DFT results

The initial uptake of (2,4-dimethylpentadienyl)(ethylcyclopentadienyl)ruthenium after the inhibitor butanal (100 Pa; a layer with a one-molecule gap in each cell wherever it stays) on bare Ru(0001) versus methylated amorphous SiO2 (a model of SiOCH), with 2.8 Si-CH3 and 1.4 OH per nm² (precursor at 10 Pa) was studied in transition-state theory on optB88-vdW//r²SCAN+rVV10 (no better than guessing on published processes) (remark: r2SCAN+rVV10 missed its lab check on sticking probabilities; first steps on ideal surfaces, not a film's selectivity; one patch of a glass that a learned potential made; the slab may have a lower form; this approach missed its lab check on selectivity; uptake on Ru(0001) may be too high; uptake on SiOCH may be too low), where its log10 of the uptake rate on Ru(0001) over that on SiOCH (250 °C) equals 5.9 and its log10 of the uptake rate on Ru(0001) over that on SiOCH (350 °C) equals 4.6.